Computed values

r²SCAN with semicore states run on amorphous Ga-Zn-O with Ga:Zn = 2:1, Zn atom (bonded to 4 O at 1.96 to 2.16 Å), quenched sample no. 4, free of defects (remark: such values missed their lab check; a learned potential made the glass; the sign means little, as η is near 1) finished: ⁶⁷Zn NMR quadrupolar coupling parameter C_Q = 17.1 MHz
DFT-r2SCAN run on amorphous In-Zn-O with In:Zn = 1:3, Zn atom (neighbours O at 1.97, 1.99 and 2.03 Å; H at 1.59 Å; nearest metal Zn at 2.75 Å; 1.59 Å from the defect) at an O vacancy with one H 3.9 Å away (charge -1; as H on metal; the missing O was bonded to 1 In and 3 Zn; the metals nearest to the vacant site are Zn at 1.5 Å, Zn at 1.7 Å, Zn at 1.8 Å, Zn at 2.6 Å and Zn at 2.9 Å) (remark: such values missed their lab check; a learned potential made the glass; metals trap two of the electrons, and in HSE06 such forms are almost never as stable as charge +1) finished: ⁶⁷Zn NMR quadrupolar coupling parameter C_Q = -22.9 MHz, asymmetry parameter η of the electric field gradient tensor = 0.17
LAK on r²SCAN geometries run on amorphous In-Ga-Zn-O (In:Ga:Zn = 5:1:6), Zn atom (with a share of the trapped electrons; neighbours O at 1.87, 2.04 and 2.10 Å; nearest metal In at 2.52 Å; 3.88 Å from the defect) at interstitial H (charge -1; as a hydroxyl; nearest metals Zn at 2.3 Å, Zn at 2.6 Å, In at 2.7 Å, In at 2.9 Å and In at 2.9 Å) (remark: such values missed their lab check; a learned potential made the glass; it may ionize in a larger cell; metals trap two of the electrons, and in HSE06 such forms are almost never as stable as charge +1; includes a lasting rearrangement of the glass) finished: ⁶⁷Zn NMR quadrupolar coupling parameter C_Q = -23.2 MHz, asymmetry parameter η of the electric field gradient tensor = 0.73
LAK on r²SCAN geometries run on amorphous Ga-Zn-O with Ga:Zn = 1:1, Zn atom (bonded to 4 O; 3.70 Å from the defect) at interstitial H (charge -1; as H on metal; nearest metals Zn at 1.6 Å, Zn at 2.0 Å, Zn at 3.2 Å, Ga at 3.2 Å and Zn at 3.5 Å) (remark: such values missed their lab check; a learned potential made the glass; usually not the lowest form at this charge) finished: ⁶⁷Zn NMR quadrupolar coupling parameter C_Q = 19.6 MHz
DFT-r2SCAN run on amorphous In-Ga-Zn-O (In:Ga:Zn = 1:3:6), Zn atom (neighbours O at 1.93, 1.93, 2.07 and 2.09 Å; nearest metal Zn at 2.71 Å; 3.06 Å from the defect) at interstitial H (charge +1; as a hydroxyl; nearest metals Zn at 2.5 Å, Ga at 2.7 Å, In at 2.8 Å, Zn at 3.0 Å and Zn at 3.1 Å) (remark: such values missed their lab check; a learned potential made the glass) finished: ⁶⁷Zn NMR quadrupolar coupling parameter C_Q = 35.8 MHz, asymmetry parameter η of the electric field gradient tensor = 0.81
LAK on r²SCAN geometries run on amorphous In-Zn-O with In:Zn = 1:5, Zn atom (bonded to 5 O; 3.86 Å from the defect) at interstitial H (charge +1; as a hydroxyl; nearest metals Zn at 2.2 Å, Zn at 2.4 Å, Zn at 2.6 Å, Zn at 2.7 Å and In at 2.8 Å) (remark: such values missed their lab check; a learned potential made the glass) finished: ⁶⁷Zn NMR quadrupolar coupling parameter C_Q = 19.3 MHz
r²SCAN with semicore states run on amorphous In-Ga-Zn-O (In:Ga:Zn = 2:1:3), Zn atom (bonded to 4 O at 1.86 to 2.03 Å), quenched sample no. 3, free of defects (remark: such values missed their lab check; a learned potential made the glass) finished: ⁶⁷Zn NMR quadrupolar coupling parameter C_Q = 25.4 MHz
LAK on r²SCAN geometries run on amorphous In-Zn-O with In:Zn = 1:2, Zn atom (bonded to 4 O at 1.94 to 2.17 Å), quenched sample no. 3, free of defects (remark: such values missed their lab check; a learned potential made the glass) finished: ⁶⁷Zn NMR quadrupolar coupling parameter C_Q = 22.6 MHz
DFT-r2SCAN run on amorphous Ga-Zn-O with Ga:Zn = 1:2, Zn atom (bonded to 3 O; to 4 O without the defect; 2.35 Å from the defect) at an O vacancy holding one H (charge +1; as H on metal; the missing O was bonded to 1 Ga and 3 Zn; nearest metals Ga at 1.8 Å, Zn at 2.0 Å, Zn at 2.3 Å, Zn at 3.1 Å and Ga at 3.4 Å) (remark: such values missed their lab check; a learned potential made the glass; includes a lasting rearrangement of the glass) finished: ⁶⁷Zn NMR quadrupolar coupling parameter C_Q = 48.9 MHz, asymmetry parameter η of the electric field gradient tensor = 0.38
LAK on r²SCAN geometries run on amorphous In-Zn-O with In:Zn = 5:1, Zn atom (bonded to 4 O at 1.97 to 2.09 Å), quenched sample no. 3, free of defects (remark: such values missed their lab check; a learned potential made the glass) finished: ⁶⁷Zn NMR quadrupolar coupling parameter C_Q = -22.1 MHz
DFT-r2SCAN run on amorphous Ga-Zn oxide (Ga:Zn = 1:5), Zn atom (bonded to 4 O; 2.90 Å from the defect) at interstitial H (charge +1; as a hydroxyl; nearest metals Zn at 2.5 Å, Zn at 2.5 Å, Ga at 2.7 Å, Zn at 2.9 Å and Zn at 3.3 Å) (remark: such values missed their lab check; a learned potential made the glass) finished: ⁶⁷Zn NMR quadrupolar coupling parameter C_Q = 25.1 MHz, asymmetry parameter η of the electric field gradient tensor = 0.42
HSE06 on r²SCAN geometries run on amorphous In-Zn-O with In:Zn = 2:1, Zn atom (bonded to 4 O; 3.73 Å from the defect) at an O vacancy holding one H (charge -1; as H on metal; the missing O was bonded to 3 In; nearest metals In at 1.8 Å, In at 2.0 Å, In at 3.0 Å, In at 3.5 Å and Zn at 3.5 Å) (remark: such values missed their lab check; a learned potential made the glass; it may ionize in a larger cell; metals trap two of the electrons, and in HSE06 such forms are almost never as stable as charge +1; includes a lasting rearrangement of the glass; the sign means little, as η is near 1) finished: ⁶⁷Zn NMR quadrupolar coupling parameter C_Q = -16.1 MHz
HSE06 on r²SCAN geometries run on amorphous In-Ga-Zn-O (In:Ga:Zn = 2:3:1), Zn atom (neighbours O at 1.91, 1.95, 2.10, 2.11 and 2.45 Å; nearest metal Ga at 2.93 Å; 3.05 Å from the defect) at interstitial H (charge +1; as a hydroxyl; nearest metals Ga at 2.5 Å, In at 2.7 Å, In at 2.9 Å, Zn at 3.1 Å and Ga at 3.1 Å) (remark: such values missed their lab check; a learned potential made the glass) finished: ⁶⁷Zn NMR quadrupolar coupling parameter C_Q = -25.9 MHz, asymmetry parameter η of the electric field gradient tensor = 0.64
LAK on r²SCAN geometries run on amorphous In-Ga-Zn oxide (In:Ga:Zn = 10:1:1), Zn atom (bonded to 5 O; to 4 O without the defect; 2.48 Å from the defect) at interstitial H (charge +1; as a hydroxyl; nearest metals Zn at 2.5 Å, In at 2.8 Å, In at 2.9 Å, In at 2.9 Å and In at 3.0 Å) (remark: such values missed their lab check; a learned potential made the glass) finished: ⁶⁷Zn NMR quadrupolar coupling parameter C_Q = 16.5 MHz
LAK on r²SCAN geometries run on amorphous In-Ga-Zn-O (In:Ga:Zn = 1:3:2), Zn atom (bonded to 4 O at 1.94 to 2.15 Å), quenched sample no. 8, free of defects (remark: such values missed their lab check; a learned potential made the glass) finished: ⁶⁷Zn NMR quadrupolar coupling parameter C_Q = 23.8 MHz
DFT-r2SCAN run on amorphous In-Ga-Zn oxide (In:Ga:Zn = 1:1:2), Zn atom (neighbours O at 1.92, 1.95, 2.02 and 2.17 Å; nearest metal Ga at 2.75 Å; 2.46 Å from the defect) at interstitial H (charge +1; as a hydroxyl; nearest metals Zn at 2.5 Å, Zn at 2.5 Å, In at 2.7 Å, In at 2.7 Å and In at 2.7 Å) (remark: such values missed their lab check; a learned potential made the glass; includes a lasting rearrangement of the glass) finished: ⁶⁷Zn NMR quadrupolar coupling parameter C_Q = 34.3 MHz, asymmetry parameter η of the electric field gradient tensor = 0.53